DFT results

Calculations on Ru(acac)3-based thermal ALD of ruthenium on ruthenium (0001) with (CH3)2NNH2 as the reactant gas (doses: 10 Pa for 2 s then 100 Pa for 10 s, with 5 s purges, acac: acetylacetonate) with a mean-field microkinetic model on r²SCAN+rVV10//rev-vdW-DF2 (worse than guessing on published processes) (remark: this model missed its lab check; the model has no sink for the precursor's carbon, so any that stays limits growth; no growth of Ru, with solid C favoured; that may be false, as this functional puts deposition too far uphill) yield a net Ru growth per cycle (100 °C) of 0.00 atoms/nm², a net Ru growth per cycle (200 °C) of 0.00 atoms/nm², a net Ru growth per cycle (300 °C) of 0.00 atoms/nm² and a net Ru growth per cycle (400 °C) of 0.13 atoms/nm².

Calculations on SiMe3(OMe) adsorbed on dried amorphous SiO2, with strained, exposed Si and 1.4 free OH per nm² (non-dissociative adsorption, θ = 0.69 nm⁻²) with ωB97M-V//r²SCAN+rVV10 (remark: the same calculation in r2SCAN+rVV10 missed its lab check; one small patch, and a learned potential made the glass; the surface is metastable, as it has a lower form) yield an adsorption energy (negative if bound) of -1.59 eV.